DFT results

## 4H-SiC [P63mc], P on Si's site next to interstitial H, on the hexagonal site of Si, net spin 0 μB at charge +2 and 1 μB at charge +1, in a metastable form at charge +2
HISS results
remark: one charge is never the lowest (negative U); the pair isn't bound at some charges; one vibration describes it poorly; from an extrapolated curve; such barriers missed their lab check, and real ones can be far lower
Marcus activation energy for electron capture by the defect in charge state +2: 0.00 eV
Marcus barrier height for hole trapping at the defect with charge +1: 0.01 eV

## Br-substituted, OH-terminated amorphous InGaZnO₄ (rearranged, 1.7 OH nm⁻² replaced), removal of one surface atom as ZnBr2(g), surface unit cell of 1.16 nm²
r2SCAN+rVV10 results
remark: not checked against measurements; an upper bound; one patch of a glass that a learned potential made
energy cost of removal at the easiest site found, with any ligands abstracted from the surface: 4.68 eV

## gas-phase reaction CoHBr → Co + HBr
CCSD(T)//PBE0-D3(BJ) results
remark: not checked against measurements
ΔH_rxn at 298 K: 195.4 kJ/mol

## a-InZnO (In:Zn = 1:3), Zn atom (with a share of the trapped electrons; neighbours O at 1.92 and 1.94 Å; nearest metal Zn at 2.39 Å; 1.74 Å from the defect) at an O vacancy holding one H (charge -1; as H on metal; the missing O was bonded to 1 In and 3 Zn; nearest metals Zn at 1.5 Å, Zn at 1.7 Å, Zn at 1.8 Å, Zn at 2.6 Å and Zn at 2.9 Å)
HSE06 on r2SCAN geometries results
remark: such values missed their lab check; a learned potential made the glass; metals trap two of the electrons, and in HSE06 such forms are almost never as stable as charge +1
⁶⁷Zn NMR quadrupolar coupling parameter C_Q: 45.6 MHz
asymmetry parameter of the nuclear quadrupole interaction: 0.28

## P21/c HfO₂ with 3.12% of the cations replaced by Ca, charge-balanced by O vacancies at 1.56% site concentration, epitaxially strained to the (111) plane of the polar phase at -2% biaxial strain, in its own lowest-energy orientation, single Hf₃₁CaO₆₃ SQS
DFT (r2SCAN) results
remark: not checked against measurements; the monoclinic phase is strongly distorted
mean static dielectric constant at fixed strain: 20.4
εzz(0) at fixed strain, z along the film normal, long axis ≈55° and twofold axis ≈55° from z, z within its acute angle: 19.7
direction-averaged optical permittivity: 4.49
smallest principal value of εr^S (static): 14.8
middle principal static relative permittivity at fixed strain: 20.1
largest principal low-frequency dielectric constant, clamped (fixed strain): 26.4

## the reaction Ir(cod)* → Ir* + cod* on Ir(111), cod: 1,5-cyclooctadiene
harmonic transition-state theory on RPBE//rev-vdW-DF2 results
remark: only an estimate, as no saddle converged
log10 k_fwd (s⁻¹) at 200 °C: -11.8
log10 k_fwd (s⁻¹) at 300 °C: -7.2
log10 k_fwd (s⁻¹) at 400 °C: -4.1
300 °C reverse rate constant per site at unit coverages, log10(k/s⁻¹): 12.6

## Ta [Im-3m], free-standing 0.83 nm diameter [110] nanowire, 14 atoms per repeat
DFT (r2SCAN) results
remark: magnetic here, unlike the bulk, perhaps spuriously
mean relative bond-length change Δd/d0 on relaxing the ideal bulk-truncated structure: -3.7 %
largest center-to-center distance between atoms across the nanowire: 7.6 Å

## gas-phase reaction GaF3 + H2O → GaF2(OH) + HF
PBE0-D3(BJ) results
imaginary frequency of the transition state (absolute value): 260 cm-1
internuclear distance of the partially broken O-H bond in the activated complex: 1.393 Å
internuclear distance of the partially broken Ga-F bond in the activated complex: 2.031 Å
d(F-H) of the forming bond in the transition state: 1.045 Å
d(Ga-O) of the forming bond in the transition state: 1.847 Å

## adlayer of TiCp on Si-terminated C54-TiSi2(111), 1.82 nm² surface supercell
rev-vdW-DF2 results
remark: not checked against measurements
adlayer formation energy per adsorbate at 0.6/nm², with bulk Ti, gaseous CH₄ and gaseous H₂ as reference states: 3.09 eV
adlayer formation energy per adsorbate at 1.1/nm², with bulk Ti, gaseous CH₄ and gaseous H₂ as reference states: 3.08 eV
adlayer formation energy per adsorbate at 1.7/nm², with bulk Ti, gaseous CH₄ and gaseous H₂ as reference states: 3.08 eV
adlayer formation energy per adsorbate at 2.2/nm², with bulk Ti, gaseous CH₄ and gaseous H₂ as reference states: 3.08 eV
adlayer formation energy per adsorbate at 2.8/nm², with bulk Ti, gaseous CH₄ and gaseous H₂ as reference states: 3.29 eV
adlayer formation energy per adsorbate at 3.3/nm², with bulk Ti, gaseous CH₄ and gaseous H₂ as reference states: 3.50 eV

## Si(100)-(2×1), with one Cl on each dimer atom, recoil ejection of SiCl from the surface, kick along the outward normal to the group SiCl as a whole, which has 3 Si-Si bonds to the surface and whose Si lies 1.94 Å below the highest atom, 1.18 nm² cell at 0 K
DFT (r2SCAN) results
remark: on a coarse k-mesh that may miss the band edges
calculated pre-recoil slab bandgap: 1.54 eV

## gas-phase dissociative ionization e⁻ + RuMeF2 → RuMeF + F⁺ + 2 e⁻
CCSD(T)//ωB97X-D3(BJ) results
remark: not checked against measurements
thermodynamic threshold energy at 0 K: 22.01 eV

## Ru(0001) (clean surface), tetrakis(dimethylamido)hafnium adsorbed, 1.01 nm² surface unit cell
optB88-vdW//r2SCAN+rVV10 results
remark: not checked against measurements; crowded by its periodic images
molecular ΔE_ads (negative for binding): -3.21 eV